First-principles data

## tetragonal SnTiCaSrO6 [I-4, No. 82]
MACE-MPA-0 (machine-learned potential) results
remark: doubtful: the cell and its end members may not have kept one structure
E_mix (ref. SrCaTi2O6 and SrCaSn2O6, both I-42m): -0.840 meV per atom